Computed values

The (110) surface of MgSc5Zn4 (space group P4/mmm) (9.3 Å film) was studied in r2SCAN, where its density of states within about 0.2 eV of the Fermi level equals 1.142 states/eV per atom.